DFT results

We ran HSE06 hybrid DFT on Ba2Ga2O7Si (100) in No. 4 (top layer half a plane of Ba, then O, from the bulk band edges) and found that its electron affinity is -1.51 eV.
When B2Mn4O25S6 (10-11) in No. 147 (top layer O (out of MnO3), then half a plane of O, S, MnO2 (out of MnO3) and O, from the bulk band edges) is calculated with HSE06 hybrid DFT, the electron affinity is 2.23 eV.
We ran r2SCAN meta-GGA on IrSb2 (001) in No. 14 (top layer Sb, then Sb and Ir, from the bulk band edges) and found that its electron affinity is 4.19 eV.
When CdCl5Cs3 (100) in No. 140 (top layer Cs (out of CsCl2), then 2 Cl (out of CsCl2) and CsCdCl, from the bulk band edges) is calculated with HSE06 hybrid DFT, the electron affinity is 0.18 eV.
When the (001) surface of Ag2Ga2TeS3 in C2 (ending in Ag over Te, from the bulk band edges) is calculated with r2SCAN meta-GGA, the electron affinity is 4.14 eV.
We ran r2SCAN meta-GGA on Cs2Cu3F12Sn (0001) in No. 166 (top layer Cs, then 3 F, from the bulk band edges) and found that its electron affinity is 4.86 eV.
When CaCu2O4 (110) in No. 88 (top layer half a plane of Ca, then O, from the bulk band edges) is calculated with HSE06 hybrid DFT, the electron affinity is 4.74 eV.
Experiment gives Al2O3 (amorphous) an electron affinity of 3 eV. We ran r2SCAN meta-GGA on the (010) surface of Al2O3 in Pna21 (ending in O over half a plane of O and Al, from the bulk band edges) and found that its electron affinity is 2.33 eV.